DFT results

- ZnGa2SeS3 in P1: r²SCAN gap slope with pressure 78.7 meV/GPa, computed gap slope with log volume -3.89 eV, computed least direct gap slope with log volume -3.89 eV, hydrostatic bulk modulus 49.4 GPa